DFT results

* O interstitial in low-density amorphous InGaZnO4 (5.24 g/cm³), at a site where it rests at charge 0 as a peroxide ion, with O bonded to Ga at 1.87 Å, Zn at 2.11 Å, and O bonded to Ga at 1.91 Å, In at 2.54 Å: DD-PBE0 (remark: a learned potential made the glass; not checked against measurements, and a related check on crystals missed; a single hole may be bound too weakly; one site in one model; a lower form of another sort isn't counted) (−/0) defect level below the bottom of the conduction band 1.26 eV, (2−/−) defect level below the bottom of the conduction band 2.20 eV, (−/0) defect level above the top of the valence band 2.34 eV, (2−/−) defect level above the top of the valence band 1.40 eV
* Cl on O's site in amorphous In-Ga-Zn oxide (In:Ga:Zn = 4:2:3), at an O site originally bonded to Zn at 2.08 Å, In at 2.11 Å, In at 2.18 Å, In at 2.21 Å: DD-PBE0 (remark: a learned potential made the glass; not checked against measurements; one site in one model) (−/+) defect level below the bottom of the conduction band -0.53 eV
* (O2)_i in amorphous In–Ga–Zn–O (In:Ga:Zn = 5:1:6), at a site beside a void where it rests at charge 0 as a triplet O2 molecule, with O bonded to Zn at 2.33 Å, and O bonded to In at 2.56 Å: r²SCAN (remark: a learned potential made the glass; not checked against measurements, and a related check on crystals missed; one site in one model) (2−/0) defect level below the bottom of the conduction band 0.27 eV
* V_O defect in amorphous In-Ga oxide, In/Ga = 3/1, site mean: HSE (remark: a learned potential made the glass; not checked against measurements; the RPA puts such levels lower in energy; leaves out sites that trap nothing, so probably too deep for the whole film; some of its traps are shallow in r2SCAN, and may ionise in a larger cell) (0/2+) defect level below the bottom of the conduction band -0.42 eV, energy separation EC − ET for the +2/0 transition, each charge state having made any downhill hop -0.64 eV, ε(+2/0) referenced downward from E_CBM, both charge states constrained to one site -0.21 eV
* substitutional nitrogen impurity (N_O) in amorphous In-Ga-Zn-O of composition In:Ga:Zn = 1:3:2, O site originally coordinated by two Ga at 1.86 and 1.89 Å and one In at 2.19 Å: DD-PBE0 (remark: a learned potential made the glass; not checked against measurements, and a related check on crystals missed; a single hole may be bound too weakly; one site in one model; includes a lasting rearrangement of the glass) (0/+) defect level below the bottom of the conduction band 1.29 eV, (0/+) defect level above the top of the valence band 2.66 eV
* V_O defect in amorphous In-Ga oxide, In/Ga = 2/1, S3 (180-atom structural model): DD-PBE0 (remark: a learned potential made the glass; not checked against measurements) EC − ε(+2/0) with each charge state at its lowest-energy site -0.04 eV
* fluorine substituting for oxygen in amorphous indium gallium oxide with In:Ga = 1:5, 3-fold O site, pre-defect bonds to Ga of 1.84/1.90/1.98 Å: DD-PBE0 (remark: a learned potential made the glass; not checked against measurements; one site in one model) (−/+) defect level below the bottom of the conduction band -0.31 eV
* F on O's site in amorphous In-Ga-Zn oxide (In:Ga:Zn = 2:1:3), mean over sites: r²SCAN (remark: a learned potential made the glass; not checked against measurements; some of its traps are shallow in r2SCAN, and may ionise in a larger cell) (−/+) defect level below the bottom of the conduction band -1.14 eV
* oxygen interstitial defect in amorphous In-Ga-Zn oxide of metal composition In:Ga:Zn = 3:1:2, at a site where it rests at charge 0 as a peroxide ion, with O bonded to Zn at 2.02 Å, and O bonded to Zn at 1.93 Å, Ga at 1.98 Å, In at 2.39 Å: r²SCAN (remark: a learned potential made the glass; not checked against measurements, and a related check on crystals missed; the RPA puts such levels lower in energy; one site in one model) (2−/0) defect level below the bottom of the conduction band 0.66 eV
* V_O defect in amorphous In-Zn oxide, In/Zn = 1/3, S1 (153-atom structural model): HSE06 (relaxed in HSE06) (remark: a learned potential made the glass; not checked against measurements; the RPA puts such levels lower in energy) EC − ε(+2/0) with each charge state at its lowest-energy site -0.19 eV
* substitutional nitrogen impurity (N_O) in amorphous In-Ga-Zn-O of composition In:Ga:Zn = 1:1:2, former O site (originally 2 × Zn at 1.94/2.00 Å, 1 × In at 2.12 Å, 1 × Ga at 2.14 Å): DD-PBE0 (remark: a learned potential made the glass; not checked against measurements, and a related check on crystals missed; a single hole may be bound too weakly; one site in one model) (0/+) defect level below the bottom of the conduction band 1.77 eV, (−/0) defect level below the bottom of the conduction band 1.75 eV, (0/+) defect level above the top of the valence band 1.78 eV, (−/0) defect level above the top of the valence band 1.80 eV
* freestanding monolayer h-BN with Na substituted at the B site: HSE (remark: the conduction band edge is a weakly bound state; such values missed their lab check) (0/+) defect level below the bottom of the conduction band 5.68 eV, (−/0) defect level below the bottom of the conduction band 2.38 eV, (2−/−) defect level below the bottom of the conduction band 0.18 eV